First-principles data

r²SCAN predicts that monoclinic Ba-Pt-In compound Ba₃PtIn₂ in C2/c has a N(E_F) including spin-orbit coupling of 0.70 per eV per atom. r²SCAN predicts that tetragonal Hf-Ta-Sn compound HfTaSn in I4/mmm has a N(E_F) including spin-orbit coupling of 0.44 per eV per atom. r²SCAN predicts that orthorhombic Cr-Rh-Pt compound Cr₄Rh₃Pt in Pmma has a N(E_F) including spin-orbit coupling of 0.89 per eV per atom and a cohesion energy calculated with SO coupling of 4.57 eV per atom. r²SCAN predicts that orthorhombic CaHgSi (calcium mercury silicide) in Cmcm has a N(E_F) including spin-orbit coupling of 0.32 per eV per atom. r²SCAN predicts that YAu2In4 in P21/m has a N(E_F) including spin-orbit coupling of 0.28 per eV per atom. r²SCAN predicts that Ti2Pt4Cu3 in C2/m has a N(E_F) including spin-orbit coupling of 0.47 per eV per atom and a cohesion energy calculated with SO coupling of 5.28 eV per atom. r²SCAN predicts that trigonal La₂AgAuGe₂ (lanthanum silver gold germanide) in P3m1 has a N(E_F) including spin-orbit coupling of 0.13 per eV per atom. r²SCAN gives tetragonal La₂MnAu₃Ge₄ (lanthanum manganese gold germanide) in P4̄m2 a N(E_F) including spin-orbit coupling of 0.28 per eV per atom. r²SCAN predicts that CeCu6O8I in Fm-3m has a N(E_F) including spin-orbit coupling of 0.10 per eV per atom. r²SCAN predicts that Pd8AlSb2 in Immm has a N(E_F) including spin-orbit coupling of 0.31 per eV per atom. r²SCAN gives monoclinic Rh₄Ge₃Sb in Pm a N(E_F) including spin-orbit coupling of 0.30 per eV per atom. r²SCAN predicts that cubic Ta₄Cu₂N (tantalum copper nitride) in Fd3̄m has a N(E_F) including spin-orbit coupling of 0.48 per eV per atom and a cohesion energy calculated with SO coupling of 6.59 eV per atom.